Calculated properties

[r²SCAN] Mg8Pd2Pt in C2/m: minimum magnesium–platinum bond distance d_min = 2.68 Å, minimum magnesium–palladium bond distance d_min = 2.69 Å
[r²SCAN] Zr₃GaP in #63: minimum zirconium–phosphorus bond distance d_min = 2.50 Å, minimum zirconium–gallium bond distance d_min = 2.80 Å
[r2SCAN+rVV10] C₁₆H₂₀N₄O₄ in #2: minimum hydrogen–oxygen bond distance d_min = 0.98 Å, minimum hydrogen–nitrogen bond distance d_min = 1.04 Å, minimum carbon–hydrogen bond distance d_min = 1.08 Å, minimum carbon–oxygen bond distance d_min = 1.24 Å, nearest-neighbour C–C distance = 1.34 Å, minimum carbon–nitrogen bond distance d_min = 1.34 Å
[r²SCAN] Hf₂MnCo₃ in #194: nearest-neighbour Co–Co distance = 2.44 Å, minimum manganese–cobalt bond distance d_min = 2.45 Å, minimum hafnium–cobalt bond distance d_min = 2.79 Å
[r²SCAN] CaY₂ZrN₄ in #10: minimum zirconium–nitrogen bond distance d_min = 2.28 Å, minimum yttrium–nitrogen bond distance d_min = 2.37 Å, minimum calcium–nitrogen bond distance d_min = 2.42 Å
[r²SCAN] Ba3Mg4In4 in Immm: nearest-neighbour In–In distance = 2.96 Å, minimum magnesium–indium bond distance d_min = 3.07 Å, minimum barium–indium bond distance d_min = 3.63 Å
[r²SCAN] Hf2CoNi in Fm-3m: minimum hafnium–cobalt bond distance d_min = 2.74 Å, minimum hafnium–nickel bond distance d_min = 2.74 Å
[r2SCAN+rVV10] LaYTe3 in Pnma: minimum yttrium–tellurium bond distance d_min = 3.10 Å, minimum lanthanum–tellurium bond distance d_min = 3.19 Å
[r²SCAN] ScSe in #194: minimum scandium–selenium bond distance d_min = 2.75 Å
[r²SCAN] Gd₃ONTe₂ in #62: minimum gadolinium–nitrogen bond distance d_min = 2.15 Å, minimum gadolinium–oxygen bond distance d_min = 2.23 Å, minimum gadolinium–tellurium bond distance d_min = 3.09 Å
[r²SCAN] NaHI₂O₆ in #15: minimum hydrogen–oxygen bond distance d_min = 1.20 Å, minimum iodine–oxygen bond distance d_min = 1.80 Å, minimum sodium–oxygen bond distance d_min = 2.39 Å
[r2SCAN+U] Ba₂YCu₂CoO₇ in #47: minimum cobalt–oxygen bond distance d_min = 1.80 Å, minimum copper–oxygen bond distance d_min = 1.93 Å, minimum yttrium–oxygen bond distance d_min = 2.39 Å, minimum barium–oxygen bond distance d_min = 2.75 Å
[r2SCAN+rVV10] ordered Rb₁.₅Li₀.₅ThTe₃ in #12: minimum thorium–tellurium bond distance d_min = 3.14 Å, minimum lithium–tellurium bond distance d_min = 3.18 Å, minimum rubidium–tellurium bond distance d_min = 3.61 Å
[r²SCAN] Zr₂Cr₃Ru in #63: nearest-neighbour Cr–Cr distance = 2.43 Å, minimum chromium–ruthenium bond distance d_min = 2.61 Å, minimum zirconium–ruthenium bond distance d_min = 2.84 Å
[r2SCAN+rVV10] NaCuThTe₃ in #63: minimum copper–tellurium bond distance d_min = 2.63 Å, minimum thorium–tellurium bond distance d_min = 3.11 Å, minimum sodium–tellurium bond distance d_min = 3.29 Å
[r2SCAN+U] LiFeGeO₄ in #74: minimum germanium–oxygen bond distance d_min = 1.88 Å, minimum lithium–oxygen bond distance d_min = 1.93 Å, minimum iron–oxygen bond distance d_min = 2.02 Å